Within r2SCAN+rVV10, tetragonal ClLaO2Pb (#107) is found to have a total magnetic moment per atom of 0.0 Bohr magnetons per atom. Within r2SCAN, ScAlB3 (R-3m) is found to have a total magnetic moment per atom of 0.0 Bohr magnetons per atom.